{"compound": "Hf2RhZn", "space_group": "P4/mmm", "system": "(110) surface, 7.0 Å film", "method": "r²SCAN+rVV10+SOC", "work function [eV]": 4.29}
{"compound": "NbNiCuAl (110) surface", "space_group": "F-43m, No. 216", "system": "thickness t = 4.2 Å", "method": "HSE12", "theoretical energy band gap [eV]": 0.00}
{"compound": "Cu2ZnGeS2Se2", "space_group": "Pmn2_1, No. 31", "method": "DFT (r2SCAN)", "unit-cell parameter a [Å]": 7.676, "b-axis lattice constant [Å]": 6.644, "lattice parameter c [Å]": 6.306, "density ρ [g/cm3]": 5.031, "avg. NN distance r_NN [Å]": 2.302, "shortest interatomic distance [Å]": 2.254}
{"compound": "La6Ge2AsTe3", "space_group": "P-1", "system": "neutral La vacancy (next to 2 As, 1 Ge and 3 Te), 36-atom cell, from the pure elements", "method": "TM", "remark": "doubtful: it includes the strain energy of another functional's geometry", "defect formation energy [eV]": 4.44}